1. amorphous SiO2 with 4.1 OH per nm², reaction O-[C4H12NSi]* + Hf(NO3)4 → O-Hf(NO3)3* + [C4H12NSi]NO3 at a full inhibitor layer of bis(dimethylamino)dimethylsilane (bound by SiMe2(NMe2)2 + H* → SiC4H12N* + C2H7N; 2.1 per nm²), 1.45 nm² cell: HSE06-D3(BJ)//r²SCAN+rVV10 (remark: not checked against measurements; one patch of a glass that a learned potential made; the slab has a lower form) transition-state level, with the zero of energy at the separated reactants 2.16 eV, barrier height measured from the adsorbed state 2.67 eV, final-state energy with products adsorbed, relative to reactants at infinite separation 0.50 eV, overall reaction energy, separated reactants to separated products 0.58 eV
2. amorphous Si3N4 with 4.3 NH2 and 4.3 NH per nm², reaction N-H* + RuCpEt(CO)2 → N-RuEt(CO)2* + CpH (RuCpEt(CO)2 = dicarbonyl(cyclopentadienyl)(ethyl)ruthenium) at a full inhibitor layer of acetic acid (bound by AcOH + NH2* → C2H3O2* + NH3; 4.3 per nm²), less one molecule per cell,, 1.16 nm² cell: ωB97M-V//r²SCAN+rVV10 (remark: not checked against measurements; its edge-sharing tetrahedra may be unusually reactive; one patch of a glass that a learned potential made; the slab has a lower form) transition-state level, with the zero of energy at the separated reactants 1.86 eV, barrier height measured from the adsorbed state 2.80 eV, ΔE‡ shift of the TS level by the inhibitor (inhibited − uninhibited, best site on each) 0.59 eV, final-state energy with products adsorbed, relative to reactants at infinite separation 1.14 eV, overall reaction energy, separated reactants to separated products 1.58 eV
3. bare tungsten(110), reaction AlCl3 → AlCl2* + Cl* at a full inhibitor layer of aniline (bound by aniline → C6H6N* + ½ H2; 2.0 per nm²), less one molecule per cell,, surface cell area 1.48 nm²: optB88-vdW//r²SCAN+rVV10 (remark: not checked against measurements) transition-state level, with the zero of energy at the separated reactants -2.81 eV, barrier height measured from the adsorbed state 0.02 eV, final-state energy with products adsorbed, relative to reactants at infinite separation -3.02 eV
4. TiN(100) (clean surface), reaction Mo(cht)(CO)3 → Mo(cht)(CO)2* + CO* (Mo(cht)(CO)3 = tricarbonyl(cycloheptatriene)molybdenum) at a full inhibitor layer of butylphosphonic acid (bound by BuPO3H2 → PC4H10O3* + ½ H2; 5.6 per nm²), less one molecule per cell,, surface cell area 1.78 nm²: rev-vdW-DF2//r²SCAN+rVV10 (remark: not checked against measurements; a surface atom is drawn up, over an unknown barrier; from a constrained structure, not a true saddle) transition-state level, with the zero of energy at the separated reactants 8.37 eV, ΔE‡ shift of the TS level by the inhibitor (inhibited − uninhibited, best site on each) 8.96 eV
5. bare Ru(0001), reaction C4H10O3P* + H2 → BuPO3H2 + H* at a full inhibitor layer of butylphosphonic acid (bound by BuPO3H2 → PC4H10O3* + ½ H2; 5.7 per nm²), 1.57 nm² cell: optB88-vdW//r²SCAN+rVV10 (remark: r2SCAN+rVV10 missed its lab check on layers' densities and losses) transition-state level, with the zero of energy at the separated reactants 0.83 eV, final-state energy with products adsorbed, relative to reactants at infinite separation 0.62 eV, overall reaction energy, separated reactants to separated products (annealed surface) 1.24 eV
6. amorphous HfO2 with 6.7 OH per nm², reaction [C6H5N]H* + Hf(NEtMe)4 → [C6H5N]Hf(NEtMe)3* + HNEtMe (Hf(NEtMe)4 = tetrakis(ethylmethylamido)hafnium) at a full inhibitor layer of aniline (bound by aniline + OH* → C6H6N* + H2O; 4.2 per nm²), 1.19 nm² cell: ωB97M-V//r²SCAN+rVV10 (remark: not checked against measurements; a higher saddle may lie on the way; an unconfirmed saddle; one patch of a glass that a learned potential made) transition-state level, with the zero of energy at the separated reactants 1.34 eV
7. Cu2O(100) with 5.6 bridging OH per nm² (a model of copper's native oxide), reaction O-H* + TiCl4 → O-TiCl3* + HCl, 1.43 nm² cell: rev-vdW-DF2//r²SCAN+rVV10 (remark: r2SCAN+rVV10 missed its lab check on barriers) transition-state level, with the zero of energy at the separated reactants -0.41 eV
8. amorphous Al<sub>2</sub>O<sub>3</sub> surface bearing 7.2 OH groups per nm², reaction O-H* + MoCl5 → O-MoCl4* + HCl at a full inhibitor layer of HCOOH (bound by HCOOH + OH* → CHO2* + H2O; 4.5 per nm²), less one molecule per cell,, surface cell area 1.11 nm²: rev-vdW-DF2//r²SCAN+rVV10 (remark: not checked against measurements; one patch of a glass that a learned potential made; the slab has a lower form) transition-state level, with the zero of energy at the separated reactants 0.73 eV, barrier height measured from the adsorbed state 2.03 eV, ΔE‡ shift of the TS level by the inhibitor (inhibited − uninhibited, best site on each) 1.74 eV, final-state energy with products adsorbed, relative to reactants at infinite separation -0.62 eV, overall reaction energy, separated reactants to separated products -0.17 eV